First-principles data

compound & symmetry & case & theory & remark & result \\
\hline
BaFe$_2$Si$_2$ (101) surface & I4/mmm, tetragonal & film 3.8 angstroms in thickness & DFT-r2SCAN & - & density of states within about 0.2 eV of the Fermi level 0.489 states/eV per atom; largest spin moment on one atom 2.385 μB \\
CaNi$_2$In$_2$ & C2/m, monoclinic & - & r²SCAN-L & - & density of states within about 0.2 eV of the Fermi level 0.632 states/eV per atom \\
ZrCoSi (010) surface & Pnma, orthorhombic & film 7.6 angstroms in thickness & DFT-HSE06 & - & density of states within about 0.2 eV of the Fermi level 0.509 states/eV per atom \\
Pd$_3$Ni (100) surface & I4/mmm, tetragonal & film 3.8 angstroms in thickness & DFT-PBEsol & - & density of states within about 0.2 eV of the Fermi level 1.705 states/eV per atom; spin polarisation near the Fermi level -61.33 %; largest spin moment on one atom 1.028 μB \\
Hf$_3$RuPd$_2$ & - & (110)-cut slab, roughly 9 Å in thickness, outermost Pd sites occupied by Cu & DFT-PBEsol & - & density of states within about 0.2 eV of the Fermi level 0.852 states/eV per atom \\
Hf$_2$CuSi$_4$ (001) surface & Cmcm, orthorhombic & film 3.6 angstroms in thickness & DFT-PBEsol & - & density of states within about 0.2 eV of the Fermi level 0.574 states/eV per atom \\
Nb$_5$V (110) surface & C2/m, monoclinic & film 6.1 angstroms in thickness & HISS+SOC & - & density of states within about 0.2 eV of the Fermi level 0.761 states/eV per atom \\
Mg$_2$Y$_3$Au$_3$Zn (010) surface & Amm2, orthorhombic & film 6.5 angstroms in thickness & DFT-HSE06 & - & density of states within about 0.2 eV of the Fermi level 0.729 states/eV per atom \\
BaSc$_2$S$_3$ (11-20) surface & P-3m1, trigonal & film 9.5 angstroms in thickness & optB88-vdW & - & density of states within about 0.2 eV of the Fermi level 0.656 states/eV per atom \\
Ba$_2$PtAl & R3m, rhombohedral & - & DFT (LDA) & - & density of states within about 0.2 eV of the Fermi level 1.063 states/eV per atom \\
SrAu$_2$Ga$_2$Sn & P-3m1, trigonal & - & HSE12s & - & density of states within about 0.2 eV of the Fermi level 0.314 states/eV per atom \\
SrRh$_2$SiGe (110) surface & P4/nmm, tetragonal & film 6.3 angstroms in thickness & optB86b-vdW & - & density of states within about 0.2 eV of the Fermi level 0.627 states/eV per atom \\
VNbO$_4$ (100) surface & Cmm2, orthorhombic & film 9.9 angstroms in thickness & BEEF-vdW & - & density of states within about 0.2 eV of the Fermi level 0.376 states/eV per atom; spin polarisation near the Fermi level 44.00 %; largest spin moment on one atom 1.913 μB \\
Hf$_4$C$_2$SbAs (11-20) surface & P-6m2, hexagonal & film 8.4 angstroms in thickness & MVS & - & density of states within about 0.2 eV of the Fermi level 0.341 states/eV per atom \\
MgLaCu$_2$ (10-10) surface & P6$_3$/mmc, hexagonal & film 7.9 angstroms in thickness & DFT-r2SCAN & doubtful & density of states within about 0.2 eV of the Fermi level 0.704 states/eV per atom \\
Hf$_2$IrPd (010) surface & Cmcm, orthorhombic & film 9.6 angstroms in thickness & r²SCAN+SOC & - & density of states within about 0.2 eV of the Fermi level 0.795 states/eV per atom \\
ordered Mg$_2$In$_{2.5}$Ga$_{0.5}$ (110) surface & P4/mmm, tetragonal & film 9.1 angstroms in thickness & DFT-r2SCAN & - & density of states within about 0.2 eV of the Fermi level 0.408 states/eV per atom \\
AuAg$_4$In (11-20) surface & P3m1, trigonal & film 4.4 angstroms in thickness & DFT (LDA) & doubtful & density of states within about 0.2 eV of the Fermi level 0.360 states/eV per atom \\
Au$_6$Ag$_5$Sn & - & (010)-cut slab, film thickness ca. 9 Å, Miller–Bravais indices {11-20} in the hexagonal parent, Li substitution at the outermost Ag positions & DFT-PBEsol & - & density of states within about 0.2 eV of the Fermi level 0.348 states/eV per atom \\
Y$_4$HfRh$_5$ (110) surface & P4/mmm, tetragonal & film 7.0 angstroms in thickness & DFT-HSE06 & - & density of states within about 0.2 eV of the Fermi level 0.523 states/eV per atom \\
Mn$_2$Fe$_3$Pt$_2$Ni$_3$ (110) surface & P4mm, tetragonal & film 3.7 angstroms in thickness & DFT-r2SCAN & not the ground state & density of states within about 0.2 eV of the Fermi level 0.586 states/eV per atom; largest spin moment on one atom 4.397 μB \\
Fe$_2$Co$_3$Pt$_4$ (001) surface & C2/m, monoclinic & film 15.0 angstroms in thickness & DFT-PBEsol & - & density of states within about 0.2 eV of the Fermi level 1.007 states/eV per atom; spin polarisation near the Fermi level -56.58 %; largest spin moment on one atom 2.924 μB \\
TaSn$_2$SSe$_5$ & Cm, monoclinic & nanosheet, 1-layer slab & r²SCAN+D3(BJ)-ATM & - & density of states within about 0.2 eV of the Fermi level 0.176 states/eV per atom \\
Hf2Co2In & - & (100) film, about 7 Å thick (on the ordered crystal's own axes) & rev-vdW-DF2 & - & density of states within about 0.2 eV of the Fermi level 0.801 states/eV per atom \\
MgY$_2$S$_3$ (110) surface & I4/mmm, tetragonal & film 10.7 angstroms in thickness & r²SCAN+SOC & - & density of states within about 0.2 eV of the Fermi level 0.343 states/eV per atom \\
La$_5$IrGa$_2$ (010) surface & Pbam, orthorhombic & film 18.1 angstroms in thickness & DFT-r2SCAN & - & density of states within about 0.2 eV of the Fermi level 0.993 states/eV per atom \\
Y$_4$Rh$_2$Au (10-11) surface & R-3m, rhombohedral & film 8.2 angstroms in thickness & r²SCAN+SOC & - & density of states within about 0.2 eV of the Fermi level 0.888 states/eV per atom \\
Ir3Al4 & R-3m & (0001) surface, 6.7 Å film & DFT-PBEsol & - & density of states within about 0.2 eV of the Fermi level 0.411 states/eV per atom \\
PdAu$_2$In (100) surface & I-4m2, tetragonal & film 10.3 angstroms in thickness & DFT-PBEsol & doubtful & density of states within about 0.2 eV of the Fermi level 0.467 states/eV per atom \\
theta-Al$_2$Cu (101) surface & I4/mcm, tetragonal & film 9.4 angstroms in thickness & r²SCAN+D3(BJ) & - & density of states within about 0.2 eV of the Fermi level 0.372 states/eV per atom \\
Sc$_3$Ta$_2$NbC$_6$ (010) surface & C2/m, monoclinic & film 4.8 angstroms in thickness & r²SCAN+SOC & - & density of states within about 0.2 eV of the Fermi level 0.433 states/eV per atom \\
Ti$_2$Rh (001) surface & Cmcm, orthorhombic & film 4.3 angstroms in thickness & DFT-HSE06 & - & density of states within about 0.2 eV of the Fermi level 1.034 states/eV per atom \\